{"compound": "hydrolysis of the Si–N bond in the silicon nitride cluster model SiF3-NHSiH3 by water in aqueous solution", "system": "no additional explicit waters, 1 M etchant, associative alternative to the lowest path found", "method": "LC-ωPBE-D3(BJ)/SMD//B3LYP-D4", "remark": "this method missed its lab check; ωB97M-V's Si-N barriers are far below those from measured etch rates", "Gibbs energy barrier at 25 °C (largest rise from the reactants or any minimum reached first) [kJ/mol]": 101.8}
{"compound": "reaction in which H2O2 oxidizes the Si-Si bond of the silicon model cluster SiF3-SiH2OH in water", "system": "3 extra explicit H2O, [etchant] = 1 M, multistep oxidation pathway", "method": "ωB97M-V/SMD//B3LYP-D4", "remark": "this method missed its lab check", "Gibbs energy barrier at 25 °C (largest rise from the reactants or any minimum reached first) [kJ/mol]": 50.9, "log10 of the Eyring rate per bond in s⁻¹ (25 °C, 1 mol/L of etchant)": 3.9, "log10 of the second-order Eyring rate constant per bond in L mol⁻¹ s⁻¹ (25 °C, dilute limit)": 3.9}